Simulation summary

Formula; Space group; Method; Result
Ti2MnNiPd2Al2; P-4m2; r²SCAN; "plasma frequency 3.53 eV; rms Fermi velocity 3.78 ×10⁵ m/s; resistivity times mean free path 15.4 ×10⁻¹⁶ Ω m²; lowest plasma frequency 3.48 eV; highest plasma frequency 3.64 eV; resistivity times mean free path along best axis 14.5 ×10⁻¹⁶ Ω m²"
La7Sn; Fm-3m; r²SCAN; "permittivity at 633 nm (ε1) -11; permittivity at 633 nm (ε2) 20"
LuYCr2O8; F222; r2SCAN+U; calculated least direct gap 0.61 eV
Hf6PtSb2; P-62m; r²SCAN; "plasma frequency 3.46 eV; rms Fermi velocity 4.47 ×10⁵ m/s; resistivity times mean free path 18.7 ×10⁻¹⁶ Ω m²; lowest plasma frequency 1.53 eV; highest plasma frequency 5.58 eV; resistivity times mean free path along best axis 7.20 ×10⁻¹⁶ Ω m²"
Ba10Cu5O17; P-1; r²SCAN; "log moment slope with log volume -3.55; hydrostatic bulk modulus 83.3 GPa"
Hf6Co23; Fm-3m; r²SCAN; "mean Bader basin volume (Hf) 14.6 Å³; mean Bader basin volume (Co) 12.4 Å³"
V4SiC2As; P-6m2; r²SCAN; "nearest neighbours (V–C) 2.05 Å; nearest neighbours (V–As) 2.52 Å; nearest neighbours (V–Si) 2.53 Å"
Tb3Co3Ga; Cmcm; r²SCAN; states at the Fermi level 0.55 per eV per atom
Ba4RhCuZn2; P-6m2; r2SCAN+rVV10; "elastic constant (C11) 38.7 GPa; elastic constant (C12) 23.4 GPa; elastic constant (C13) 7.5 GPa; elastic constant (C33) 25.0 GPa; elastic constant (C44) 2.4 GPa"
SrPtSi; P213; r²SCAN; "field gradient Vzz (Sr) -1.35 ×10²¹ V/m²; field gradient's asymmetry (Sr) 0.00; quadrupole coupling size (Sr) 9.92 MHz; highest NQR line (Sr) 1.65 MHz; field gradient Vzz (Si) 4.10 ×10²¹ V/m²; field gradient's asymmetry (Si) 0.00"
ordered CsAgSe0.5S0.5; P21/m; r2SCAN+rVV10; "electron density of states mass 0.99 m_e; effective density of conduction states at 300 K 2.5e+19 per cm³; distance to the next conduction band 0.20 eV; hole mass 2.9 m_e; hole density of states mass 3.1 m_e; effective density of valence states at 300 K 1.4e+20 per cm³"
Ce2AcNpO8; Pmmm; r²SCAN; "electron mass (along b) 5.8 m_e; electron mass (along c) 6.2 m_e; electron mass (along a) 10 m_e"
Sr3AgFe2O8; Pmm2; r2SCAN+U; "mean Bader charge (Ag) 0.99 e; mean Bader charge (Sr) 1.62 e; mean Bader charge (Fe) 1.94 e; mean Bader charge (O) -1.22 e"
BiInSe3; Pnma; r2SCAN+rVV10; "elastic constant (C11) 51.2 GPa; elastic constant (C12) 25.8 GPa; elastic constant (C13) 28.0 GPa; elastic constant (C22) 74.2 GPa; elastic constant (C23) 19.5 GPa; elastic constant (C33) 50.5 GPa"
Mg2Pd5GaSi2; P4/mbm; r²SCAN; calculated band gap 0.0 eV
Ba6CuAg; P-31c; r²SCAN; "mean Bader basin volume (Ba) 54.1 Å³; mean Bader basin volume (Cu) 50.9 Å³; mean Bader basin volume (Ag) 56.0 Å³"